## CeSn3S8 (space group Pm-3m)
SevenNet-0 (machine-learned potential) results
atomic volume: 22.3 Å3/atom